DFT results

We ran RPBE on r2SCAN geometries on Pt_Ta in a-Ta<sub>50</sub>N<sub>32</sub>O<sub>18</sub> (mean over sites) (remark: not checked against measurements; a learned potential made the glass; other atoms move most in some hops; sites were chosen for an easy hop of the host's atom) and found that its migration energy for exchange with a neighbouring Ta vacancy is 2.75 eV.

We ran PBEsol on r2SCAN geometries on In_Ta in a-TaC (mean over sites) (remark: not checked against measurements; a learned potential made the glass; other atoms move most in some hops; some hops don't start from their lowest state; only 2 sites gave a value; sites were chosen for an easy hop of the host's atom) and found that its migration energy for exchange with a neighbouring Ta vacancy is 0.47 eV.

We ran r²SCAN on Zr on Ta's site in amorphous Ta4N (mean over sites) (remark: not checked against measurements; a learned potential made the glass; only 1 site gave a value; sites were chosen for an easy hop of the host's atom) and found that its migration energy for exchange with a neighbouring Ta vacancy is 0.74 eV and its vacancy-mechanism activation energy referenced to Ta self-diffusion, ΔE<sub>m</sub> − E<sub>b</sub> with E<sub>b</sub> positive for attraction is -1.09 eV.